First-principles data

the aqueous cleavage of the Si-Si bond of Si(SiH3)2(OH)-SiH3 (a cluster model of silicon) by HF with acetic acid, 3 further explicit waters, etchant at 1 mol/L, its parts already together, associative path by ωB97M-V/SMD//B3LYP-D4 (remark: this method missed its lab check) -> activation free energy at 25 °C (largest rise from the reactants or any earlier minimum) 86.7 kJ/mol, log₁₀(k_TST/s⁻¹) per bond (25 °C, [preassociated etchant] = 1 M) -2.4
ReGa3 (#136), relaxed using the r2SCAN functional by HSE06 + Boltzmann transport with a constant mean free path (remark: the same calculation in r2SCAN missed its lab check) -> n_H(295 K) from the magnitude of the mean Hall coefficient 1.21 ×10²² cm⁻³, Hall mobility μ_H at 295 K per nanometer of mean free path 1.58 cm²/Vs
gas-phase reaction CH3CH2CH2N(CH3)CH3 → HN(CH3)2 + CH3CHCH2 by ωB97M(2)//PBE0-D3(BJ) (remark: not checked against measurements) -> ΔH_r(T = 298 K) 78.9 kJ/mol
a-SiO2 (4.1 OH/nm²), reaction O-[C5H13O2Si]* + MoCl5 → O-MoCl4* + [C5H13O2Si]Cl at a full inhibitor layer of trimethoxy(propyl)silane (bound by Si(nPr)(OMe)3 + H* → SiC5H13O2* + CH4O; 2.8 per nm²), lateral cell area 1.45 nm², under 10 Pa of gas by transition-state theory on optB88-vdW//r2SCAN+rVV10 (remark: not checked against measurements; an unconfirmed saddle; one patch of a glass that a learned potential made; the slab has a lower form; with estimated vibrations) -> activation energy of the reaction from the adsorbed state, from the local Arrhenius slope at 400 °C 2.30 eV, log10 k_fwd (k_fwd in s⁻¹, adsorbed reactant) at 400 °C -5.0, log10 of the reaction probability at 400 °C -17.6
gaseous Ru(C6H6)(cod), cod: 1,5-cyclooctadiene by PBE0-D3(BJ) -> molecular dipole moment 2.04 D, HOMO eigenvalue -5.37 eV, calculated HOMO/LUMO gap, ΔE_H-L 4.85 eV, ZPVE 749.0 kJ/mol, standard entropy S° at 298 K 454 J/(mol K), harmonic wavenumber of the strongest infrared band 2993 cm^-1
carborundum (#186), germanium occupying the carbon site at a single Shockley fault with (3,1) stacking on the (0001) plane, polytype 4H, Zhdanov numbers along the outward normal of the Si face, net charge 0 by r2SCAN (VASP) -> relaxation volume at a bulk-like site far from the fault plane 16.6 Å³
the intermediate in the aqueous cleavage of the Si-C bond of Si(OH)3-CH(SiH3)2 (a cluster model of SiC or SiCO) by water, 3 further explicit waters, in pure water, associative path; at this point: adduct by B3LYP-D4/C-PCM -> Si–C distance to the leaving group 1.899 Å
aqueous cleavage of the Si-F bond of Si(SiH3)3-F (a cluster model of silicon after a halogen's etch) by water (helped by NH4⁺), direct mechanism with no adduct intermediate, 3 additional explicit waters, etchant concentration 1 mol/L by PBE0-D3(BJ)/SMD//B3LYP-D4 (remark: this method missed its lab check; the change with temperature is unreliable) -> per-bond log10 TST rate (rate in s⁻¹) for 1 M etchant at T = 80 °C -0.9